Simulation summary

When a surface O atom (bonded to Si, and to Mo of the adsorbate; 0.3 Å below the adsorbate-free surface's top heavy atom) beside the adsorbed product of the step O-SiMe3* + MoO2Cl2 → O-MoO2Cl* + SiMe3Cl (earlier: SiMe3(NMe2) binds at O-H and loses NMe2 as HNMe2) on α-cristobalite SiO2(101) with 4.9 single silanols per nm² (coverage 0.61 per nm²) is calculated with PBEsol ΔSCF on r²SCAN+rVV10 geometries (remark: its lab check passed, but had no case like this; the product may have lower forms), the O 1s BE (vs. E$_{vac}$ of the adsorbate-free surface, one-point calibration to experiment) is 537.82 eV and the E$_B$(O 1s) − E$_B$(substrate O 1s) is -0.12 eV.

When one Ne atom in porous carbon-doped oxide (SiCOH) with a methyl-to-silicon ratio of 2:3 (Si$_{27}$C$_{18}$O$_{45}$H$_{54}$ supercell) (at one cell's bottleneck, centred 2.93 Å from the nearest atom of the undisturbed glass, closest contact Ne to H 2.93 Å) is calculated with r²SCAN on r²SCAN+rVV10 geometries (remark: not checked against measurements; the glass is a bond-switching model; what the saddle joins is unconfirmed; a lower path may be missing), the permeation activation energy E$_P$ (maximum along the most favorable pathway through the glass, measured from the free gas) is -0.01 eV and the diffusion barrier (highest point on the lowest-barrier path through the glass, relative to the lowest-energy site) is 0.04 eV.

When Nb$_3$Be$_2$ (P4/mbm, #127) (averaged over orientations, single crystal with fully diffuse surfaces) is calculated with r²SCAN + a Boltzmann size-effect model (remark: not checked against measurements; its bulk resistivity comes from a calculation that missed its lab check), the resistivity at 295 K for a film thickness of 5 nm is 51.2 micro-ohm cm, the resistivity at 295 K for a film thickness of 10 nm is 46.2 micro-ohm cm, the resistivity at 295 K for a film thickness of 20 nm is 43.9 micro-ohm cm and the resistivity at 295 K for a film thickness of 50 nm is 42.6 micro-ohm cm.

When nonpolar orthorhombic Pbcn Hf$_{0.5}$Zr$_{0.5}$O$_2$ co-doped with 6.25% Y on the cation sublattice and 3.12% F on the anion sublattice (stress-free, one quasi-random Hf15Zr15Y2O62F2 cell) is calculated with r²SCAN+rVV10 (remark: not checked against measurements), the smallest pseudocubic lattice constant is 5.000 Å, the second-longest pseudocubic lattice parameter is 5.204 Å and the largest pseudocubic lattice parameter is 5.658 Å.

We ran B2GP-PLYP-D3(BJ)//ωB97X-D3(BJ) on the gas-phase dissociative ionization e⁻ + Al(vinyl)Cl2 → AlCl2 + C2H3⁺ + 2 e⁻ (remark: not checked against measurements) and found that its 0 K thermochemical threshold energy is 12.49 eV.

When the gas-phase dissociative electron attachment e⁻ + AcOEt → CH3CH2OCO⁻ + CH3 (parent molecule: ethyl acetate) is calculated with r²SCAN-D4//ωB97X-D3(BJ) (remark: not checked against measurements), the 0 K thermochemical threshold energy is 2.58 eV.

We ran HSE06 on r²SCAN+rVV10 geometries on tetragonal (P42/nmc) ZrO2 (stress-free) (remark: the same calculation in r2SCAN+rVV10 missed its lab check) and found that its energy relative to the polar o-phase (Pca2_1) is 31.7 meV per formula unit.

When the exchange reaction TaI$_5$(g) + Zn(C$_2$H$_5$)$_2$(g) → Ta(C$_2$H$_5$)I$_4$(g) + Zn(C$_2$H$_5$)I(g) is calculated with ωB97X-D3(BJ), the reacting Ta-I bond length in reactant 1 is 2.61 Å, the Mayer bond index for the Ta-I bond that reacts in the first reactant is 1.26, the Hirshfeld charge q_Ta in reactant 1 is 0.34 e, the separation between the Zn and C atoms of the second reactant's reacting bond is 1.96 Å, the Mayer bond order in reactant 2 of the Zn–C bond involved in the reaction is 0.97 and the Hirshfeld charge at the Zn center of the second reactant is 0.48 e.

When a hydroxyl's O at an O vacancy holding two H (charge +2) in In-Ga-Zn oxide (amorphous, 2:1:1 metal atomic ratio) is calculated with HSE06 on r²SCAN geometries (remark: such values missed their lab check; a learned potential made the glass; some sites include a lasting rearrangement of the glass), the mean magnitude of the ¹⁷O quadrupolar coupling constant C_Q over 7 sites is 5.83 MHz, the smallest magnitude of C_Q = e²qQ/h for ¹⁷O among 7 sites is 4.64 MHz, the unsigned ¹⁷O QCC (C_Q), max. over 7 sites is 6.67 MHz and the standard deviation (1σ) of the magnitude of the ¹⁷O quadrupolar coupling constant C_Q over 7 sites is 0.84 MHz.

We ran RPBE on a 4-atom Cu cluster on Al(111) (lowest form found, unreacted with the surface) (remark: the same calculation in r2SCAN+rVV10 missed its lab check) and found that its −E$_{form}$ per atom of the adsorbed cluster, relative to isolated adatoms (positive = stable) is 0.33 eV, its energy cost of splitting off one atom as an isolated adatom is 0.43 eV, its energy per atom above the bulk-metal reference is 0.26 eV, its cluster binding energy per atom with respect to atoms in vacuum (> 0 if bound) is 2.77 eV and its fragmentation energy into adsorbed clusters of 2 and 2 atoms is 0.65 eV.

We ran HSE06 (relaxed in HSE06) on substitutional F on the O site in amorphous Ga-Zn-O (Ga:Zn = 1:1) (at an O site originally bonded to Ga at 1.79 Å, Zn at 1.90 Å, Zn at 1.95 Å, Fermi level at the conduction band minimum, against ½F2 and ½O2) (remark: a learned potential made the glass; not checked against measurements; one site in one model; includes a lasting rearrangement of the glass) and found that its formation energy of the defect in the -1 charge state is 0.37 eV.

When AlCl₃F* → AlCl₂F* + Cl* on the Al-terminated Al₃Ti(110) surface is calculated with optB88-vdW//rev-vdW-DF2 (remark: the same calculation in rev-vdW-DF2 missed its lab check), the forward activation barrier from the adsorbed reactant is 0.00 eV.

We ran r²SCAN+rVV10 on an isolated slab with 6 metal-atom layers built from bulk P21/c Hf$_{0.5}$Zr$_{0.5}$O$_2$ in the (010) orientation (Hf and Zr in alternate planes, with 2 HCl taken up on each face per 27 Å² cell) (remark: not checked against measurements; sensitive to the arrangement of H) and found that its abs. face-to-face vacuum-level offset is 0.01 eV and its shift in bulk-based ionization potential from the bare-slab value (averaged over both surfaces) is 0.32 eV.

We ran r2SCAN on an O atom (neighbours Ga at 1.85 Å (which has 4 O), Ga at 1.86 Å (5 O), Zn at 1.91 Å (4 O)) in In-Ga-Zn oxide (amorphous, 2:1:3 metal atomic ratio) (defect-free, quenched sample 1) (remark: not checked against measurements; a learned potential made the glass) and found that its initial-state O 1s core-level binding energy shift relative to the O average in the defect-free film is 0.23 eV.

When the reaction Ru(tmm)(CO)3 → Ru(tmm)(CO)2* + CO* (Ru(tmm)(CO)3 = tricarbonyl(trimethylenemethane)ruthenium) at a full inhibitor layer of acetylacetone (enol) (bound by Hacac → C5H7O2* + ½ H2; 3.4 per nm²) on bare TiN(100) (1.78 nm² cell) is calculated with rev-vdW-DF2//r²SCAN+rVV10 (remark: not checked against measurements; from a constrained structure, not a true saddle), the E$_{TS}$ − E(separated reactants) is 3.18 eV and the increase in TS energy caused by the inhibitor, relative to the uninhibited surface, each at its best site is 3.48 eV.

We ran HSE06 on Mo$_{\mathrm{Zn}}$ in ZnO (in its lowest form at each charge) (remark: not checked against measurements) and found that its ΔE$_f$ (q = +2, E$_F$ = E$_{VBM}$) at a hydrostatic volume change ΔV/V$_0$ = -1.5% is 157 meV, its ΔE$_f$ (q = +2, E$_F$ = E$_{VBM}$) at a hydrostatic volume change ΔV/V$_0$ = +1.5% is -158 meV, its formation enthalpy change of the defect in charge state +2 with -2% equibiaxial strain in the (001) plane, Fermi energy at the valence-band edge is 375 meV, its formation enthalpy change of the defect in charge state +2 with +2% equibiaxial strain in the (001) plane, Fermi energy at the valence-band edge is -380 meV, its ΔE$_{form}$ (-1% strain, uniaxial stress ∥ [100], q = +2, E$_F$ at VBM, most stable orientation) is 87 meV and its ΔE$_{form}$ (+1% strain, uniaxial stress ∥ [100], q = +2, E$_F$ at VBM, most stable orientation) is -22 meV.